Simulation summary

Task: estimate the DFT (PBEsol) result for Ag1 La1 Mo2 O8 [I4̄, No. 82] ((001) biaxial strain, ε = -1.5%).
Answer: computed direct band gap 2.366 eV

Task: estimate the r2SCAN+rVV10+SOC result for Ge2 Si2 Ti1 V1 [C2, No. 5].
Answer: electronic DOS in a window of about ±0.2 eV centered on the Fermi energy 0.343 states/eV per atom

Task: estimate the DFT (r2SCAN) result for S1 Se3 Zn4 [I4̄2m, No. 121] (+2% strain along the [001] axis, no transverse cell relaxation).
Answer: strain energy 2.543 meV per atom and uniaxial normal stress (compression negative) 1.843 GPa

Q: What does PET-MAD-S 1.6+D3(BJ) (machine-learned potential) give for Na4 P2 Ra1 [R3̄m, No. 166] (ε_[11̄00] = -1%, uniaxial)?
A: The strain energy is 0.493 meV per atom and the uniaxial normal stress (compression negative) is -0.636 GPa.

Task: estimate the DFT (r2SCAN) result for Cl2 Hf1 I4 K2 [C2/m, No. 12] (ε_[001] = +1.2%, uniaxial).
Answer: longest center-to-vertex distance in the Cl coordination polyhedron 2.424 Å and mean strain normal to the load axis -0.334 %

Task: estimate the r2SCAN+rVV10 result for Ge2 Rh2 Ti1 [I4/mmm, No. 139] (+3% biaxial (001) strain at constant perpendicular cell length).
Answer: computed energy band gap 0.00 eV

Task: estimate the optB88-vdW result for Br4 I2 Na1 Rb2 Rh1 [C2/m, No. 12] (remark: doubtful: the cell and its end members may not have kept one structure).
Answer: energy relative to the composition-weighted average of Rb₂NaRhBr₆ and Rb₂NaRhI₆ in their P3̄m1 forms -5.751 meV per atom

Q: What does DFT (r2SCAN) give for Al1 Ir1 Nb1 Ni1 [F4̄3m, No. 216]?
A: The ΔEf is -0.58 eV atom⁻¹.